Computed values

r2SCAN+D3(BJ) gives NbSn₂Te₆ (C2/m) an average volume per atom of 30.9 A^3/atom. hybrid DFT (HSE06) gives Cu₂HgSiSTe₃ (Cm) an average volume per atom of 25.9 A^3/atom.